| crystal | space group | method | result |
|---|---|---|---|
| ordered Hf₀.₅Zr₀.₅SiO₄ | I4̄m2 | DFT-r2SCAN | lattice vibrational free energy at 50 K 88 meV/atom; lattice vibrational free energy at 100 K 88 meV/atom; lattice vibrational free energy at 200 K 82 meV/atom; lattice vibrational free energy at 298 K 70 meV/atom; lattice vibrational free energy at 600 K 1 meV/atom; lattice vibrational free energy at 1000 K -142 meV/atom |
| Sn₂V | Fddd | DFT-r2SCAN | V-projected mean phonon frequency 208 1/cm; Sn-projected mean phonon frequency 105 1/cm |
| zircon scandium vanadate | - | DFT-r2SCAN | most intense Raman peak 350 1/cm; % of total integrated Raman intensity in the dominant peak 24; Raman efficiency (strongest line) 490 ×10⁻⁹ per cm per sr; Raman scattering efficiency integrated over the whole spectrum 2000 ×10⁻⁹ per cm per sr; average electronic permittivity ε_el 4.66 |
| AlCoCuSe₄ | P4₁22 | DFT-r2SCAN | volume per atom 19.0 Å3/atom |